First-principles data

ZrSi (Cmcm), interstitial Cl by RPBE + defect scattering theory (remark: not checked against measurements) → residual resistivity in the dilute limit (averaged over directions) 29.5 μΩ cm per at.%
Co monomer on the bare TiN(111) surface with Ti termination by rev-vdW-DF2 (remark: functionals disagree on its spin) → distance to the nearest Ti atom (at the easiest hop's saddle) 2.26 Å, height above the clean surface's outermost atom (at the easiest hop's saddle) 1.72 Å, Bader charge (at the easiest hop's saddle) -0.86 e, magnitude of its Hirshfeld spin moment (at the easiest hop's saddle) 0.88 μB
a-SiO₂ with OH coverage of 4.1 nm⁻², surface Si atom (bonded to 3 O, and to O of the adsorbate; 1.3 Å below the adsorbate-free surface's top heavy atom) beside reacted butanal (inserted into a surface Si-O bond), coverage 0.69 per nm² by r²SCAN+rVV10 (remark: one small patch, and a learned potential made the glass; the surface is metastable, as it has a lower form; other products may be lower) → shortest bond length Si-O 1.59 Å, longest bond length Si-O 1.64 Å, bond length Si-O (to the adsorbate) 1.63 Å
B in place of one Si atom 5.1 Å below the Si-terminated C49-TiSi2(021) surface, axes a < c < b by rev-vdW-DF2 (remark: the real surface would probably be partly covered by its own adatoms) → height of B above the clean surface's top atoms -5.11 Å, displacement of B from the lattice site 0.03 Å, distance from B to the nearest Si 2.31 Å, distance from B to the nearest Ti 2.62 Å, Bader charge of B -0.84 e, largest displacement of a host atom 0.22 Å
W (Im3̄m, No. 229), isolated [111] wire in vacuum, 0.86 nm in diameter,, 10 atoms per repeat by RPBE on rescaled r²SCAN geometries → density of states at the Fermi level 1.08 states/(eV atom)
AlN, Mn at the Al position, with the pure elements as reservoirs by r²SCAN with HSE06 band edges (remark: not checked against measurements) → formation energy with Fermi level in mid gap 3.16 eV, most stable charge with Fermi level in mid gap -1 e
wurtzite GaN doped with 33.3% Sc on the cation sites, stress-free, one quasi-random Ga32Sc16N48 cell, lowest unconstrained path found for polarization reversal in 48 formula units by r²SCAN+rVV10 → volume per cation site (at the transition state) 24.90 Å³, c/a ratio (at the transition state) 1.579, calculated band gap (at the transition state) 2.62 eV
4H-SiC(0001̄):H, reaction H(g) + H* → H2(g) (abstraction by a radical) at a surface C atom, 0.98 nm² cell by r²SCAN+rVV10 → H-H distance at the transition state (a bond that the reaction forms) 0.96 Å, C-H distance at the transition state (a bond that the reaction breaks) 1.32 Å, lower bound on the transition state's imaginary frequency 999 cm-1
polar o-Hf₀.₅Zr₀.₅O₂ co-doped with cation-site V (6.25%) and anion-site N (3.12%), stress-free, one quasi-random Hf15Zr15V2O62N2 cell, uniform polarization reversal through the tetragonal structure by r²SCAN+rVV10 (remark: not checked against measurements) → switching barrier 61.4 meV per formula unit, energy of the reversed state relative to the start, with the dopants left in place 12.3 meV per formula unit, spontaneous polarization (half the charge switched along c) 49.6 μC/cm²
oxidative addition Ni(CO)₃(g) + H₂(g) → NiH₂(CO)₃(g) by CCSD(T)//ωB97X-D3(BJ) (remark: the same calculation in ωB97M-V missed its lab check on transition metals' reaction enthalpies; a large T1 diagnostic; a species has a lower, rearranged form; the path may end in a higher isomer of the product) → reaction enthalpy at 298 K 45.7 kJ/mol
SiH₂N(CH₃)₂ adsorbed on Ru/Si-terminated CsCl-type RuSi(110) by rev-vdW-DF2 (remark: this method missed its lab check) → formation energy (against CH4(g), NH3(g), SiH4(g) and H2(g)) -0.33 eV
ligand dissociation Al(CH₂CHCH₂)(N(CH₃)₂)* → Al(CH₂CHCH₂)* + N(CH₃)₂* on the Al/Ir-terminated (110) facet of IrAl by harmonic transition-state theory on r²SCAN+rVV10//rev-vdW-DF2 (remark: the same calculation in rev-vdW-DF2 missed its lab check on barriers) → log10 of the forward rate constant in s⁻¹ (200 °C) 2.3, log10 of the forward rate constant in s⁻¹ (300 °C) 4.4, log10 of the forward rate constant in s⁻¹ (400 °C) 5.8, log10 of the backward rate constant in s⁻¹ (300 °C, per site at unit coverages) 9.7
wurtzite BeO with Mg on 8.33% of the cation sites, stress-free, one quasi-random Be44Mg4O48 cell, single domain by DFT (LDA) (remark: not checked against measurements) → piezoelectric constant e33 0.87 C/m², piezoelectric constant e31 -0.39 C/m², piezoelectric constant e15 -0.16 C/m², piezoelectric constant e31,f of a clamped film -0.62 C/m²
yuanjiangite (AuSn), r2SCAN structure by HSE06 + Boltzmann transport with a constant mean free path (remark: the same calculation in r2SCAN missed its lab check) → ordinary weak-field Hall coefficient at 295 K (negative if electron-like) (field along a) -1.20 ×10⁻¹⁰ m³/C, ordinary weak-field Hall coefficient at 295 K (negative if electron-like) (field along c) -2.02 ×10⁻¹⁰ m³/C, ordinary weak-field Hall coefficient at 295 K (negative if electron-like) (averaged over directions) -1.47 ×10⁻¹⁰ m³/C
a free-standing (001) film of 6 cation layers cut from α-PbO2-type (Pbcn) TiO2, indexed on a 4.5 × 5.5 × 4.9 Å cell, bare by r²SCAN+rVV10 (remark: not checked against measurements; these methods wrongly put other TiO2 phases below rutile) → energy relative to the bulk rutile (P42/mnm) phase 373.7 meV per cation, energy of the crystal that it was cut from relative to the bulk rutile (P42/mnm) phase -26.6 meV per cation
transition state of the gas-phase ligand metathesis of MoO₂Br₂ with SiH₂Cl₂ yielding MoO₂BrCl and SiH₂BrCl, singlet path by ωB97X-D3(BJ) → magnitude of the imaginary frequency 128 cm-1, total Hirshfeld charge on the first reactant's atoms 0.04 e
a shorted capacitor of polar (Pca21) Hf0.5Zr0.5O2 (001) between W(110) electrodes, 8 cation planes thick, ordered alloy, bcc W strained to fit the film, abrupt single-domain model, polarization counted from cubic fluorite, with 1/2 O removed for each outermost cation at its top interface, polarized away from the top interface, planes counted from the interface that the polarization points away from by r²SCAN+rVV10 (remark: not checked against measurements) → mean cation Bader charge in cation plane 7 2.66 e, mean cation Bader charge in cation plane 8 2.28 e
Rh, migration of the Zn_Rh–V_Rh pair, path: the lowest for long-range travel by DFT-PBEsol (remark: a rival form or path lies close; this method missed its lab check) → lowest principal value of the saddle's elastic dipole less the ground state's orientation average (positive if it expands the crystal) -0.6 eV, middle principal value of the saddle's elastic dipole less the ground state's orientation average (positive if it expands the crystal) -0.1 eV, highest principal value of the saddle's elastic dipole less the ground state's orientation average (positive if it expands the crystal) 11.3 eV
amorphous carbon-doped silicon oxide (SiCOH) with a methyl/Si molar ratio of unity (represented by Si₂₂C₂₂O₃₃H₆₆), reaction Si-O + H2 → Si-H + H-O of one molecule with one Si-O bond, at one 1.63 Å bond picked for a low transition state, with the attacked Si bonded to 3 O and 1 C, and the leaving O to 2 Si at an angle of 132° to the bond, at the transition state by r²SCAN+rVV10 (remark: the glass is a bond-switching model) → imaginary wavenumber with the rest of the glass held still 863 cm-1, distance from the attacked Si to the leaving O 1.81 Å, distance from the attacked Si to the molecule's attacking H 1.74 Å, distance from the molecule's attacking H to the transferred H 1.25 Å, distance from the leaving O to the transferred H 1.07 Å
interstitially incorporated Mg in amorphous Zr₂Al₂O₇, Fermi level at mid-gap by DFT-r2SCAN (remark: not checked against measurements; a learned potential made the glass) → most stable charge state 2 e
one Mo atom on free-standing monolayer 1H-WS2 with two neighbouring empty S columns, where it lands by r²SCAN+rVV10 (remark: this method missed its lab check) → distance from the sheet's mid-plane 1.49 Å
a single Si adatom on Cu(100) by DFT-PBEsol (remark: not checked against measurements) → adsorption energy from the free atom (negative if bound) -5.144 eV
interstitial H near the interface of SiO₂ on Si₀.₇₅Ge₀.₂₅(001) strained to Si, 5.6 Å into the amorphous SiO2 from interface 1, bonded to 1 O at charge +1, bonded to 1 Si at charge -1 by DFT-HSE06 (remark: one site in one model; its depth differs with its charge) → net spin moment (charge state -1) 0.00 μB, length of the H atom's shortest bond, to Si (charge state -1) 1.495 Å, intrinsic atomic orbital (IAO) charge of the H atom (charge state -1) -0.24 e
dissociation of an isolated TaOF₂ molecule into TaOF and F⁻ upon capture of a free electron by r²SCAN-D4//ωB97X-D3(BJ) (remark: not checked against measurements) → thermochemical threshold energy at 0 K 3.52 eV